Computed values

We ran optB88-vdW//rev-vdW-DF2 on the elementary step H2* → 2H* on Mo(110) in the presence of 7.1 CO* per nm² (supercell area of 1.12 nm²) (remark: not checked against measurements) and found that its reaction energy (each species adsorbed separately) is -0.79 eV. When cleavage of adsorbed cyclo[CH(SiI)CHCHCHCH] into adsorbed cyclopentadienyl and adsorbed SiI on the mixed Co/Si-terminated CoSi(100) surface is calculated with optB88-vdW//rev-vdW-DF2 (remark: not checked against measurements), the reaction energy (each species adsorbed separately) is 0.07 eV.